Computed values

Q: What does RPBE give for Cl_Si at the coincidence interface of tetragonal MoSi2(110) with α-quartz SiO2(0001) terminated by O (interfacial solute density of one atom per 1.59 nm², 9:7 surface cells in coincidence at 19°, SiO2 side strained by 4.4% and 4%) (remark: the same calculation in r2SCAN missed its lab check; an idealized interface, with no sites tried inside the SiO2; the partner has distorted; the fracture surfaces are metastable; the conductor would break within itself first; the bare oxygen-rich face may have a lower form)?
A: The change in Griffith work of interfacial separation per solute atom (Rice-Wang, negative if embrittling), solute on the MoSi2 fracture surface is -2.26 eV.

Q: What does r²SCAN give for interfacial Ni at coincident Cu(111)/w-AlN(000-1) (N-terminated) (interfacial solute density of one atom per 0.72 nm², 13:9 surface cells in coincidence at 13.9°, AlN side strained by -2.2% and -2.2%) (remark: this method missed its lab check; an idealized interface, with no sites tried inside the AlN; the cell's two interfaces act on each other across the thin layer; the conductor would break within itself first; the fracture surfaces are metastable)?
A: The free-surface minus interface segregation energy per solute atom (Rice-Wang, negative = embrittling), with the solute on the Cu fracture surface is 0.04 eV and the segregation-induced change in ideal work of fracture per unit area, solute ending up on the Cu fracture surface is 0.01 J/m2.

Task: estimate the RPBE result for Co substituting for Si at the tetragonal MoSi2(110)/Ti-terminated TiN(111) coincidence interface (interfacial solute density of one atom per 0.71 nm², 4:9 surface cells in coincidence at 0.1°, TiN side strained by 0.9% and 0.6%) (remark: the same calculation in r2SCAN missed its lab check; an idealized interface, with no sites tried inside the TiN; the conductor would break within itself first).
Answer: change in Griffith work of interfacial separation per solute atom (Rice-Wang, negative if embrittling), solute on the MoSi2 fracture surface -0.67 eV

Task: estimate the r²SCAN result for Ar at the Σ19 (116)[1-10] symmetric tilt grain boundary in bcc Mo (one solute atom per 0.61 nm²) (remark: only its sign was checked against measurements).
Answer: Rice-Wang change in work of separation per solute atom, solute left in its as-cleaved position (negative if embrittling) -4.32 eV and work of separation with solute minus that without, per area (solute not moved to another surface site after cleavage) -1.13 J/m2

Task: estimate the RPBE result for IrAl (CsCl prototype), Σ5 (310)[001] symmetric tilt GB, Mg on Ir site (solute coverage of one atom per 0.85 nm²) (remark: not checked against measurements).
Answer: Rice-Wang change in work of separation per solute atom, solute at its most stable site on either fracture surface (negative if embrittling) -1.23 eV

Q: What does rev-vdW-DF2 give for phosphorus at the coherent interface between copper (111) and bilayer hexagonal BN (interfacial solute density of one atom per 0.66 nm², 1:1 surface cells in coincidence at 0°, BN side strained by 0.7% and 0.7%) (remark: the same calculation in r2SCAN missed its lab check; an idealized interface, with no sites tried inside the BN; includes a transfer of charge that parted faces wouldn't have)?
A: The change in Griffith work of interfacial separation per solute atom (Rice-Wang, negative if embrittling), solute on the BN fracture surface is 4.27 eV.

Task: estimate the r²SCAN result for Sb at the Mo/α-Al2O3 coincidence phase boundary, (110) plane of Mo against the Al-terminated (0001) plane of α-Al2O3 (interfacial solute density of one atom per 0.77 nm², 11:4 surface cells in coincidence at 7.1°, Al2O3 side strained by 2.4% and -3.9%) (remark: this method missed its lab check; an idealized interface, with no sites tried inside the Al2O3; the cell's two interfaces act on each other across the thin layer).
Answer: free-surface minus interface segregation energy per solute atom (Rice-Wang, negative = embrittling), with the solute on the Mo fracture surface -2.45 eV and segregation-induced change in ideal work of fracture per unit area, solute ending up on the Mo fracture surface -0.51 J/m2

Task: estimate the RPBE+D4 result for Al at the CSL interface of Mo(110) with two graphene layers (solute density one per 1.12 nm², 16:22 coincidence cell, 6.2° rotation, graphene strained by -0.1% and -2.6%) (remark: the same calculation in r2SCAN missed its lab check; an idealized interface, with no sites tried inside the graphene; its dispersion energy is unsure; its electronic state is unsure).
Answer: change in work of separation per solute atom (Rice-Wang model, solute left on the graphene surface, negative for embrittlement) 4.11 eV

Task: estimate the r²SCAN result for Cl substituted for Sc at the metastable coincidence heterointerface between (111)-oriented Al3Sc and N-terminated (000-1)-oriented wurtzite AlN (interfacial solute density of one atom per 1.16 nm², 4:13 surface cells in coincidence at 13.9°, AlN side strained by 3.2% and 3.2%) (remark: this method missed its lab check; an idealized interface, with no sites tried inside the AlN; the clean interface may be only metastable; the conductor would break within itself first; the fracture surfaces are metastable).
Answer: change in Griffith work of interfacial separation per solute atom (Rice-Wang, negative if embrittling), solute on the Al3Sc fracture surface -1.65 eV and ΔW_sep (solute on the Al3Sc fracture surface) -0.23 J/m2

Task: estimate the PBEsol result for Ru at the coherent interface of Ir(111) with Ru(0001) (solute coverage 1 atom per 0.77 nm², 1:1 coincidence cell, 0° rotation, Ru strained 0.5% and 0.5%) (remark: the same calculation in r2SCAN missed its lab check; an idealized interface, with no sites tried inside the Ru; the conductor would break within itself first).
Answer: free-surface minus interface segregation energy per solute atom (Rice-Wang, negative = embrittling), with the solute on the Ir fracture surface -0.14 eV

Q: What does r²SCAN give for grain-boundary O in fcc Ag, S11 (113)[1-10] symmetric tilt boundary (solute coverage of one atom per 0.70 nm²) (remark: only its sign was checked against measurements)?
A: The Rice-Wang change in work of separation per solute atom, solute at its most stable site on either fracture surface (negative if embrittling) is -0.41 eV and the change in the Griffith work of interfacial separation due to the solute (most stable site on either fracture surface) is -0.09 J/m2.

Q: What does r²SCAN give for Cu occupying a Si site at the coincidence-site-lattice Σ5 (210)[001] symmetric tilt boundary in fluorite NiSi2 (solute coverage of one atom per 1.30 nm²) (remark: not checked against measurements; the fracture surfaces are metastable; a lower, rearranged form isn't counted; the cut leaves faces that lie above the crystal's plain ones)?
A: The Rice-Wang change in work of separation per solute atom, solute at its most stable site on either fracture surface (negative if embrittling) is 0.59 eV, the change in the Griffith work of interfacial separation due to the solute (most stable site on either fracture surface) is 0.07 J/m2 and the surface binding energy of the solute with respect to a substitutional site in bulk NiSi2, most stable site on either fracture surface, negative for binding is 0.66 eV.

Task: estimate the RPBE result for Cl_Ni at the Si-terminated NiSi2(111)/Si-terminated 3C-SiC(111) coincidence interface (interfacial solute density of one atom per 1.13 nm², 9:13 surface cells in coincidence at 13.9°, SiC side strained by 2.9% and 2.9%) (remark: the same calculation in r2SCAN missed its lab check; an idealized interface, with no sites tried inside the SiC; the conductor would break within itself first; includes a transfer of charge that parted faces wouldn't have).
Answer: change in Griffith work of interfacial separation per solute atom (Rice-Wang, negative if embrittling), solute on the SiC fracture surface -3.61 eV

Task: estimate the PBEsol result for In solute at the Σ9 (111)/(-1-15)[1-10] asymmetric tilt GB in fcc Cu (solute coverage of one atom per 1.00 nm²) (remark: only its sign in r2SCAN was checked against measurements).
Answer: Rice-Wang change in work of separation per solute atom, solute at its most stable site on either fracture surface (negative if embrittling) -0.62 eV

Q: What does r²SCAN give for substitutional Ag on the Al site at the Σ3 (111)[1-10] symmetric tilt grain boundary of CsCl-type RhAl (solute coverage of one atom per 0.61 nm²) (remark: not checked against measurements; the fracture surfaces are metastable)?
A: The Rice-Wang change in work of separation per solute atom, solute at its most stable site on either fracture surface (negative if embrittling) is -0.39 eV, the change in the Griffith work of interfacial separation due to the solute (most stable site on either fracture surface) is -0.10 J/m2 and the surface binding energy of the solute with respect to a substitutional site in bulk RhAl, most stable site on either fracture surface, negative for binding is -0.87 eV.

Q: What does PBEsol give for Ge at the hcp Ru Σ13 (31-40)[0001] symmetric tilt boundary (solute coverage of one atom per 0.83 nm²) (remark: only its sign in r2SCAN was checked against measurements)?
A: The Rice-Wang change in work of separation per solute atom, solute left in its as-cleaved position (negative if embrittling) is -0.98 eV.

Task: estimate the RPBE result for P substituting for Al at the coincidence interface of Al-terminated θ-CuAl2(001) with Ti(0001) (solute coverage 1 atom per 1.08 nm², 3:15 coincidence cell, 15° rotation, Ti strained 0.1% and -3.6%) (remark: the same calculation in r2SCAN missed its lab check; an idealized interface, with no sites tried inside the Ti; the partner has distorted; may depend strongly on the coverage; the interface was relaxed in a higher electronic state; the conductor would break within itself first; the fracture surfaces are metastable).
Answer: free-surface minus interface segregation energy per solute atom (Rice-Wang, negative = embrittling), with the solute on the Ti fracture surface -0.88 eV

Q: What does r²SCAN give for Mn substituting for Mo at the coincidence interface of tetragonal MoSi2(110) with Ti(0001) (solute coverage 1 atom per 0.71 nm², 4:9 coincidence cell, 0.1° rotation, Ti strained 2.8% and 2.5%) (remark: this method missed its lab check; an idealized interface, with no sites tried inside the Ti; the conductor would break within itself first)?
A: The change in Griffith work of interfacial separation per solute atom (Rice-Wang, negative if embrittling), solute on the MoSi2 fracture surface is -0.57 eV and the ΔW_sep (solute on the MoSi2 fracture surface) is -0.13 J/m2.

Q: What does RPBE give for Mn substituting for Ti at the coincidence interface of C54 TiSi2(001) with Ti-terminated TiN(111) (1 solute per 1.38 nm², 7:19 surface-cell coincidence, twist 4.2°, TiN strain -3.1% and -3.6%, axes set so that a < b < c) (remark: the same calculation in r2SCAN missed its lab check; an idealized interface, with no sites tried inside the TiN; the host has moments that may be an artifact; the interface was relaxed in a higher electronic state; the conductor would break within itself first)?
A: The change in Griffith work of interfacial separation per solute atom (Rice-Wang, negative if embrittling), solute on the TiSi2 fracture surface is -0.08 eV.

Q: What does PBEsol give for Sb substituting for Si at the coincidence interface of tetragonal MoSi2(110) with Ru(0001) (one solute atom per 1.24 nm², matched at 7:19 surface cells, rotated by 4.2°, Ru strained by 1.6% and 1.3%) (remark: the same calculation in r2SCAN missed its lab check; an idealized interface, with no sites tried inside the Ru; the conductor would break within itself first)?
A: The change in Griffith work of interfacial separation per solute atom (Rice-Wang, negative if embrittling), solute on the MoSi2 fracture surface is -1.85 eV.

Task: estimate the PBEsol result for Ge at the coincidence interface of Ir(111) with Ti-terminated TiN(111) (one solute atom per 1.02 nm², matched at 16:13 surface cells, rotated by 13.9°, TiN strained by 0.8% and 0.8%) (remark: the same calculation in r2SCAN missed its lab check; an idealized interface, with no sites tried inside the TiN; the conductor would break within itself first).
Answer: change in Griffith work of interfacial separation per solute atom (Rice-Wang, negative if embrittling), solute on the TiN fracture surface -1.00 eV

Task: estimate the RPBE+D4 result for Pt at the CSL interface of Cu(111) with two graphene layers (solute density one per 0.66 nm², 12:13 coincidence cell, 16.1° rotation, graphene strained by -1.5% and -1.5%) (remark: the same calculation in r2SCAN missed its lab check; an idealized interface, with no sites tried inside the graphene).
Answer: free-surface minus interface segregation energy per solute atom (Rice-Wang, negative = embrittling), with the solute on the Cu fracture surface 0.09 eV

Task: estimate the PBEsol result for interstitial B in the coincidence interface between N-terminated WC-type TaN(0001) and Si-terminated CoSi2(111) (interfacial solute density of one atom per 0.86 nm², 7:12 surface cells in coincidence at 10.9°, TaN side strained by -2.2% and -2.2%) (remark: the same calculation in r2SCAN missed its lab check; an idealized interface, with no sites tried inside the TaN; it's nearly two separate defects in one place; a lower structure may exist; the clean interface may be only metastable; on the faces it's nearly two separate defects; the conductor would break within itself first; the fracture surfaces are metastable).
Answer: change in Griffith work of interfacial separation per solute atom (Rice-Wang, negative if embrittling), solute on the CoSi2 fracture surface 0.54 eV

Q: What does PBEsol give for Zn at the Ir(111)/TaN(0001) coincidence interface with Ta-terminated WC-type TaN (interfacial solute density of one atom per 1.02 nm², 16:13 surface cells in coincidence at 13.9°, TaN side strained by 2.7% and 2.7%) (remark: the same calculation in r2SCAN missed its lab check; an idealized interface, with no sites tried inside the TaN; the conductor would break within itself first)?
A: The change in Griffith work of interfacial separation per solute atom (Rice-Wang, negative if embrittling), solute on the TaN fracture surface is -0.37 eV.